Calculated properties

formula  symmetry  case  theory  remark  result
NbS3-I  P-1  Ti substituting for Nb (site 2 of 2), 1 in 8  vdW-DF2  doubtful: it includes the strain energy of another functional's geometry  substitution energy -0.74 eV
orthorhombic Al2Ni2TaTiSi2  Pmm2, no. 25  -  optB86b-vdW  -  density of states within about 0.4 eV of the Fermi level 0.714 states/eV per atom
Cd3HgS2Se2  R3m  -  r2SCAN  -  formation energy -0.64 eV per atom
cubic Pt12CrMn3  Im-3m, no. 229  -  r2SCAN  -  orbital moment of the most magnetic element 0.011 μB; energy of mixing from MnPt3 and CrPt3 in the Pm-3m structure 4.018 meV/atom; Poisson's ratio (Hill average) 0.319; longitudinal speed of sound in a polycrystal 4.465 km/s; transverse speed of sound in a polycrystal 2.304 km/s; elastic Debye temperature 312.0 K
TiRuNiAl  F-43m  neutral Al-on-Ti antisite, 32-atom cell  r2SCAN  -  mean outward shift of the defect site's first shell of neighbours -0.018 Å; largest shift of a host atom 0.027 Å
Ca2VIr3  P63/mmc  (10-10) surface, 9.5 Å film  r2SCAN  -  density of states within about 0.2 eV of the Fermi level 0.641 states/eV per atom
rhombohedral NiRu3La2  R-3m, no. 166  -  SevenNet-l3i5 (machine-learned potential)  -  elastic constant C44 19.44 GPa; Poisson's ratio (Hill average) 0.461
orthorhombic Ta2NbZrSiGe  Imm2, no. 44  -  GAM  -  density of states within about 0.4 eV of the Fermi level 0.472 states/eV per atom; energy of mixing from ZrNbTa2Ge2 and ZrNbTa2Si2 in the P4mm structure 6.069 meV/atom
La2Pd2Sn  P4/mbm  (100) surface, 7.8 Å film  TM  -  density of states within about 0.2 eV of the Fermi level 0.622 states/eV per atom
rhombohedral RbBrF2  R-3m, no. 166  -  N12  -  hole mass (harmonic mean over directions) 3.271 m_e
Y2Pt4NiAl3  P-4m2  neutral Al vacancy (8-fold site), 30-atom cell, from the pure elements  PET-OMat-S (machine-learned potential)  -  formation energy 2.03 eV
tetragonal InAu5Ca4  P4/mmm, no. 123  -  PET-MAD-S 1.6 (machine-learned potential)  -  volume 22.9 Å³ per atom
trigonal ordered In0.5Ga0.5Te  P-3m1, no. 164  2D form, 1L  MS-B86bl  -  calculated band gap 1.51 eV
monoclinic PtLi2O3  C2/m, no. 12  Pb_Li (site 1 of 3), 1 out of 12  HSE06  doubtful: it includes the strain energy of another functional's geometry  substitution energy 5.43 eV
tetragonal ordered AuBr0.5I0.5  P42cm, no. 101  2D form, 4-layer  r2SCAN  doubtful  electron affinity 2.97 eV
orthorhombic Sn2BaTe3  Pmc21, no. 26  neutral Sn_Te (next to 2 Ba and 4 Sn), 24-atom host supercell, chemical potentials taken from the elemental phases  rev-vdW-DF2  doubtful: it includes the strain energy of another functional's geometry  formation energy 2.01 eV
tetragonal Al5Ni4Nb (110) surface  P4/mmm, no. 123  thickness t = 8.1 Å  r2SCAN  -  surface energy 1.86 J/m²
spinel Ga2ZnO4  -  Zr_Zn, 1 out of 8  HSE06  -  calculated widest gap near the Fermi level 3.877 eV; calculated gap between filled and empty levels 0.000 eV
tetragonal Au2Yb (110) surface  I4/mmm, no. 139  thickness t = 10.3 Å  PBEsol  -  surface energy 0.87 J/m²
Sr2Ni3  P-3m1  (10-10) surface, 14.0 Å film  SG4  doubtful: it includes the strain energy of another functional's geometry  surface energy 1.21 J/m²
trigonal Ti4CP2N (11-20) surface  P-3m1, no. 164  thickness t = 6.3 Å  LDA  -  density of states within about 0.2 eV of the Fermi level 0.543 states/eV per atom
orthorhombic Pt2YSi  Pnma, no. 62  Al_Si, 1 out of 8  HSE06  -  substitution energy -0.07 eV
monoclinic SnZnCu2SeTe3 (010) surface  Cm, no. 8  thickness t = 8.5 Å  r2SCAN  -  electron affinity 3.65 eV
LiYbS2  R-3m  Cl substituting for S, 1 in 14  PET-OMat-S (machine-learned potential)  -  substitution energy 0.14 eV